DFT results

Formula & Case & Method & Remark & ¹¹⁵In quadrupolar coupling constant C_Q [MHz] & η_Q \\
\hline
low-density a-InGaZnO₄ (ρ = 5.24 g/cm³) & In atom (bonded to 5 O; 3.06 Å from the defect) at an O vacancy (charge 0; the missing O was bonded to 1 In, 1 Ga and 1 Zn; nearest metals Zn at 1.7 Å, In at 1.7 Å, Ga at 2.8 Å, In at 3.1 Å and Ga at 3.3 Å) & r²SCAN & such values missed their lab check, which had only other elements; a learned potential made the glass & 219 & 0.53 \\